First-principles data

single Al adatom at an Ti-substituted B-type step of Al(111), with every second edge atom replaced by Ti; transition-state theory on PBEsol (remark: the same calculation in r2SCAN+rVV10 missed its lab check on barriers; the added element's arrangement is assumed; the prefactor is assumed, and may be tenfold off; only a scale, as the barrier is under 3 kT); rate constant k(25 °C) per path for descent of the step by the exchange mechanism: 2.9e+12 s⁻¹; rate constant k(100 °C) per path for descent of the step by the exchange mechanism: 2.9e+12 s⁻¹; rate constant k(250 °C) per path for descent of the step by the exchange mechanism: 2.9e+12 s⁻¹; rate constant k(400 °C) per path for descent of the step by the exchange mechanism: 2.9e+12 s⁻¹
single Ir adatom at an Co-substituted B-type step of Ir(111), with every second edge atom replaced by Co; transition-state theory on r²SCAN+rVV10 with PBEsol's prefactor (remark: this method missed its lab check on barriers; the adatom is metastable, as it's lower once it enters or rearranges the surface; the added element's arrangement is assumed; the prefactor is assumed, and may be tenfold off); rate constant k(25 °C) per path for descent of the step by the exchange mechanism: 11000 s⁻¹; rate constant k(100 °C) per path for descent of the step by the exchange mechanism: 540000 s⁻¹; rate constant k(250 °C) per path for descent of the step by the exchange mechanism: 4.5e+07 s⁻¹; rate constant k(400 °C) per path for descent of the step by the exchange mechanism: 5.2e+08 s⁻¹
a single Sn adatom at a B step (with a triangular microfacet) of Pd(111); transition-state theory on PBEsol (remark: the same calculation in r2SCAN+rVV10 missed its lab check on barriers; the program warned about an electronic state; the prefactor is assumed, and may be tenfold off); rate constant k(25 °C) per path for descent of the step by the exchange mechanism: 2e+08 s⁻¹; rate constant k(100 °C) per path for descent of the step by the exchange mechanism: 1.2e+09 s⁻¹; rate constant k(250 °C) per path for descent of the step by the exchange mechanism: 9.8e+09 s⁻¹; rate constant k(400 °C) per path for descent of the step by the exchange mechanism: 3.1e+10 s⁻¹
single Rh adatom at an Zn-substituted A-type step of Rh(111), with every second edge atom replaced by Zn; transition-state theory on RPBE with PBEsol's prefactor (remark: the same calculation in r2SCAN+rVV10 missed its lab check on barriers; the added element's arrangement is assumed; the prefactor is assumed, and may be tenfold off); rate constant k(25 °C) per path for descent of the step by the exchange mechanism: 1e+09 s⁻¹; rate constant k(100 °C) per path for descent of the step by the exchange mechanism: 5.6e+09 s⁻¹; rate constant k(250 °C) per path for descent of the step by the exchange mechanism: 4e+10 s⁻¹; rate constant k(400 °C) per path for descent of the step by the exchange mechanism: 1.2e+11 s⁻¹
isolated Mo adatom at a close-packed step edge of Nb(110); transition-state theory on r²SCAN+rVV10 with PBEsol's prefactor (remark: this method missed its lab check on barriers; the adatom is metastable, as it's lower once it enters or rearranges the surface; the slab's magnetism may be an artefact; the prefactor is assumed, and may be tenfold off); rate constant k(25 °C) per path for descent of the step by the exchange mechanism: 2.2e+09 s⁻¹; rate constant k(100 °C) per path for descent of the step by the exchange mechanism: 8.3e+09 s⁻¹; rate constant k(250 °C) per path for descent of the step by the exchange mechanism: 3.8e+10 s⁻¹